Simulation summary

crystal, space group, case, theory, remark, electronic density of states near the Fermi level (within about 0.2 eV) [states/eV per atom]
LaNi2Ge2, I4/mmm, "(100) surface, 8.3 Å film", PBEsol, doubtful, 0.680